a free-standing α-Ga2O3(10-10) slab (corundum, R-3c) with 10 cation layers (indexed on a 5.0 × 5.0 × 13.4 Å cell, with 3 H2O taken up on each face per 67 Å² cell) was studied in r2SCAN on r2SCAN+rVV10 geometries (remark: not checked against measurements; sensitive to the arrangement of H), where its magnitude of the difference between its faces' vacuum levels equals 0.00 eV.

a free-standing (0001) film of 4 cation layers cut from hexagonal (P-3m1) La2O3 (indexed on a 3.9 × 3.9 × 6.1 Å cell, 2×2 cell, with 1 H2O taken up on each face per 53 Å² cell) was studied in r2SCAN on r2SCAN+rVV10 geometries (remark: not checked against measurements; it may have no barrier to the lower form; sensitive to the arrangement of H; only metastable), where its magnitude of the difference between its faces' vacuum levels equals 0.00 eV.

Within PBEsol on r2SCAN+rVV10 geometries, a free-standing (110) film of 12 cation layers cut from tetragonal (P42/nmc) Hf0.5Zr0.5O2 (indexed on a 3.6 × 3.6 × 5.2 Å cell, Hf and Zr in alternate planes, bare) (remark: not checked against measurements; it may have no barrier to the lower form; only metastable) is found to have a magnitude of the difference between its faces' vacuum levels of 0.01 eV.

a free-standing (010) film of 10 cation layers cut from θ (C2/m) Al2O3 (indexed on a 11.8 × 2.9 × 5.6 Å cell, with 3 H2O taken up on each face per 64 Å² cell) was studied in LDA on r2SCAN+rVV10 geometries (remark: not checked against measurements; sensitive to the arrangement of H), where its magnitude of the difference between its faces' vacuum levels equals 0.00 eV.